Calculated properties

PtIrCe₂Si₂ (Imm2), 1/1 superlattice; r2SCAN+rVV10 (remark: doubtful: it includes the strain energy of another functional's geometry); formation energy: -1.08 eV per atom
V₂CrC (Cmcm); TM (remark: doubtful: it includes the strain energy of another functional's geometry); formation energy: -0.25 eV per atom